TiCu2Al (space group Fm-3m) / optB88-vdW (remark: without LO-TO splitting) / highest zone-center phonon frequency 274 cm-1
Mg2BeHgZn2S6 (space group C2) / r2SCAN+D4 / mean electronic relative permittivity 5.181 / long-wavelength refractive index (mean over directions) 2.276